{"compound": "Sr6YRh(BO3)6(31-42) surface", "space_group": "R-3, rhombohedral", "system": "outermost layer Sr (out of Sr2BO), subsurface O, half a layer of O, half a layer of O, SrBO (out of Sr2BO) and SrB2O3", "method": "r²SCAN", "surface relaxation Δz of the outer Sr atoms (relative to the slab center, outward positive) [Å]": -0.27}
{"compound": "CaAsO3(100) surface", "space_group": "P-1, triclinic", "system": "outermost layer 2 O, subsurface O", "method": "r²SCAN", "surface relaxation Δz of the outer O atoms (relative to the slab center, outward positive) [Å]": -0.09}
{"compound": "LaTaON2(110) surface", "space_group": "Fmmm, orthorhombic", "system": "outermost layer ON, subsurface La2Ta2N2", "method": "r²SCAN", "surface relaxation Δz of the outer O atoms (relative to the slab center, outward positive) [Å]": -0.13, "surface relaxation Δz of the outer N atoms (relative to the slab center, outward positive) [Å]": -0.13}
{"compound": "PuGa6(100) surface", "space_group": "P4/nbm, tetragonal", "system": "outermost layer half a layer of PuGa2, subsurface 2 Ga", "method": "r²SCAN", "surface relaxation Δz of the outer Ga atoms (relative to the slab center, outward positive) [Å]": -0.02, "surface relaxation Δz of the outer Pu atoms (relative to the slab center, outward positive) [Å]": -0.15}
{"compound": "SrAu2Al3(010) surface", "space_group": "C2/m, monoclinic", "system": "outermost layer SrAu2Al3, subsurface SrAu2Al3", "method": "r²SCAN", "surface relaxation Δz of the outer Sr atoms (relative to the slab center, outward positive) [Å]": 0.07}
{"compound": "Sr2BN2I(210) surface", "space_group": "P2_1/m, monoclinic", "system": "outermost layer 2 N, subsurface SrN2", "method": "r²SCAN", "surface relaxation Δz of the outer N atoms (relative to the slab center, outward positive) [Å]": -0.52}
{"compound": "HfTaC2(100) surface", "space_group": "P4/mmm, tetragonal", "system": "outermost layer half a layer of HfC, subsurface TaC", "method": "r²SCAN", "surface relaxation Δz of the outer Hf atoms (relative to the slab center, outward positive) [Å]": -0.16, "surface relaxation Δz of the outer C atoms (relative to the slab center, outward positive) [Å]": -0.20}
{"compound": "MgHgZn2S4(102) surface", "space_group": "I-42m, tetragonal", "system": "outermost layer MgHgZn2S4, subsurface MgHgZn2S4", "method": "r²SCAN", "surface relaxation Δz of the outer S atoms (relative to the slab center, outward positive) [Å]": 0.12, "surface relaxation Δz of the outer Mg atoms (relative to the slab center, outward positive) [Å]": -0.36, "surface relaxation Δz of the outer Zn atoms (relative to the slab center, outward positive) [Å]": -0.50, "surface relaxation Δz of the outer Hg atoms (relative to the slab center, outward positive) [Å]": -0.38}